Calculated properties

compound; symmetry; functional; volume per atom [Å³ per atom]
NbPtSe₄; P2/m, #10; PBE+D3(BJ); 21.4